Calculated properties

- monoclinic HfO<sub>2</sub>(-111) hydroxylated to 2.3 bridged and 2.3 terminal OH groups/nm², O atom (in C5CrO5; bonded to C, and to Hf of the surface; one of 2 alike) of the adsorbed product of the step Cr(CO)6 → Cr(CO)5* + CO, coverage = 0.76/nm2: HSE06 ΔSCF on r2SCAN+rVV10 geometries (remark: not checked against measurements; the product may have lower forms; less sure, as electrons probably drifted into a level that the hole pulls down) core-level O 1s binding-energy shift (relative to O bonded to C in gaseous Cr(CO)6) -1.36 eV
- hydroxylated α-cristobalite SiO<sub>2</sub>(101) (4.9 OH/nm², single silanols), etch step (*O)ZrF3 + H2O(g) → *OH + ZrF3(OH)(g) (H2O breaking the last Zr-O back bond; once the site has reacted with 2 HF; Zr in place of the reacting Si atom; the site also has a dative bond to *OH), 1.63 nm² surface cell: HSE06-D3(BJ)//r2SCAN+rVV10 with a ωB97M-V cluster correction (remark: not checked against measurements) adsorption energy before reaction (negative if bound) -0.89 eV, reaction energy (from the separated reactants to the separated products) 1.56 eV, reaction energy (from the separated reactants to the adsorbed products, before desorption) -0.24 eV, desorption energy of the gaseous product 1.79 eV